Formula	Space group	Method	Density of states at the Fermi energy [per eV per atom]
Zr3Se2	I4/mmm	r2SCAN+rVV10	0.33